Simulation summary

CoCu2GeAs3 (space group P21/c) / r2SCAN+rVV10 / magnetization M 0.00 μ_B/atom
Ge2 Rb1 Te3 Tl1 (space group P2$_1$3) / r2SCANh / average volume per atom 37.3 Å3/atom
Ca2 O3 Zr1 (space group P2$_1$/m) / DFT-r2SCAN / calculated energy band gap 0.30 eV
B1 Bi1 Ni1 (space group C2/m) / r2SCAN+rVV10 / mass per unit volume 9.19 g/cm^3 / decomposition energy (negative if stable) 208 meV atom⁻¹ / atomization energy per atom 4.55 eV/atom / density of states at the Fermi level 0.37 per eV per atom
Os1 Te4 Ti2 (space group Cm) / r2SCAN+rVV10 / mass per unit volume 8.04 g/cm^3 / atomization energy per atom 4.57 eV/atom / density of states at the Fermi level 0.163 per eV per atom
Sc1 Si1 (space group Amm2) / DFT-r2SCAN / average volume per atom 19.2 Å3/atom
Cu2 O3 Ru1 (space group C2/m) / DFT-r2SCAN / formation energy -0.76 eV/atom
Ge1 Mo9 (space group I4$_1$/a) / DFT-r2SCAN / magnetization M 0.00 μ_B/atom
As1 Bi1 Ga2 Sr1 (space group Pm) / r2SCAN+rVV10 / formation energy -0.59 eV/atom
Al1 Fe1 Ge2 Sr1 (space group P3m1) / DFT-r2SCAN / average volume per atom 22.4 Å3/atom
Ba1 Ir1 Ni1 O6 Rb1 (space group R-3m) / r2SCAN+U / calculated smallest direct band-gap energy E$_g$,dir 0.74 eV
Li3 Ni2 Sc1 (space group Fd-3m) / DFT-r2SCAN / mass per unit volume 3.06 g/cm^3 / decomposition energy (negative if stable) 232 meV atom⁻¹ / atomization energy per atom 3.02 eV/atom / density of states at the Fermi level 0.69 per eV per atom
In2C (space group I4/mmm) / DFT-r2SCAN / mass per unit volume 5.77 g/cm^3 / decomposition energy (negative if stable) 253 meV atom⁻¹ / atomization energy per atom 3.88 eV/atom / density of states at the Fermi level 0.33 per eV per atom
Sb2 Se5 W1 (space group P3) / r2SCAN+rVV10 / formation energy -0.36 eV/atom
Cu3 O4 (space group P2$_1$) / r2SCAN+U / magnetization M 0.00 μ_B/atom
O12 Ra3 Sr1 V2 W2 (space group R-3) / r2SCANh / calculated energy band gap 1.27 eV
Au1 Fe1 Pd2 (space group P4/mmm) / DFT-r2SCAN / formation energy -0.14 eV/atom
CoNi2Sn2 (space group Pnma) / DFT-r2SCAN / mass per unit volume 9.19 g/cm^3 / decomposition energy (negative if stable) 74 meV atom⁻¹ / atomization energy per atom 4.17 eV/atom / density of states at the Fermi level 0.37 per eV per atom
I1 Te2 Tl5 (space group I4/mcm) / the RPA on the volume (on r2SCAN's orbitals) / RPA equilibrium volume 34.62 Å3/atom
CrRu3Si2 (space group P-3m1) / DFT-r2SCAN / bulk modulus 273 GPa
Al2 Fe1 Ir4 Mn1 (space group P4/mmm) / DFT-r2SCAN / magnetization M 1.12 μ_B/atom
As1 Ge1 Se1 (space group P-3m1) / r2SCAN+D4 / formation energy -0.14 eV/atom
O5 P2 (space group P2$_1$/m) / r2SCAN+rVV10 / modulus of rigidity (G) 27 GPa / elastic modulus (E) 65 GPa; vs lab value: O5 P2 (amorphous): shear modulus = 12.1 GPa, Young's modulus = 31.4 GPa
C1 Cs2 I1 (space group I-42d) / DFT-HSE06 / calculated smallest direct band-gap energy E$_g$,dir 3.66 eV
Hf1 Pa1 Rb2 Te6 (space group Fm-3m) / r2SCAN+rVV10 / mass per unit volume 5.87 g/cm^3 / decomposition energy (negative if stable) 85 meV atom⁻¹ / atomization energy per atom 4.01 eV/atom / density of states at the Fermi level 0.33 per eV per atom
N1 Tc1 (space group P4/mbm) / DFT-r2SCAN / average volume per atom 10.9 Å3/atom
Al1 O5 Sc1 Ti1 (space group Pnnm) / DFT-r2SCAN / formation energy -3.39 eV/atom
Ir1 O5 V2 (space group Pmn2$_1$) / r2SCAN+U (remark: the magnetic order is undecided) / magnetization M 0.26 μ_B/atom
Fe2 Ga1 Ge2 La2 Si1 (space group P1) / DFT-r2SCAN / magnetization M 0.00 μ_B/atom
perovskite KTaO$_3$, (210) face / DFT-r2SCAN / surface formation energy 1.19 J/m²
Cu2 Se3 (space group Fdd2) / DFT-r2SCAN / formation energy -0.06 eV/atom
F1 La1 (space group C2) / DFT-r2SCAN / mass per unit volume 6.04 g/cm^3 / decomposition energy (negative if stable) 33 meV atom⁻¹ / atomization energy per atom 5.38 eV/atom / density of states at the Fermi level 0.36 per eV per atom